Calculated properties

Task: estimate the GGA-PBEsol result for the (010) monoclinic yttrium orthoniobate surface (P2/c) (10.8 Å film).
Answer: ionization potential 7.07 eV

Task: estimate the HSE06@PBE result for the (001) rock-salt silver monochloride surface (16.9 Å film).
Answer: ionization potential 6.71 eV
When AgCl (Fm-3m) is measured, the ionisation energy is 7.55 eV (UPS).

Task: estimate the GGA-PBEsol result for a sheet of Sn2Ge2P2IBr (remark: doubtful).
Answer: ionization potential 5.25 eV

Task: estimate the HSEsol result for the (11-20) rhombohedral ordered In0.4Al0.6P0.6As0.4 surface (R3m) (8.1 Å film).
Answer: ionization potential 5.91 eV

Task: estimate the PBE0@PBE result for the (001) orthorhombic barium dibromide surface (9.9 Å film).
Answer: ionization potential 7.80 eV

Task: estimate the LDA result for a (001) film of PbS (about 15 Å thick).
Answer: ionization potential 4.43 eV

Task: estimate the PBE+D3(BJ) result for the (001) surface of α-cristobalite SiO2 (P43212) (7.0 Å film).
Answer: ionization potential 8.08 eV
In experiments on SiO2 (amorphous), the ionisation energy is 9.4 eV.

Q: What does GGA-PBE give for Al on the Sn site (Al_Sn) in a sheet of ordered Sn0.5Ge0.5S (25% Al) (remark: doubtful)?
A: The ionization potential is 4.55 eV.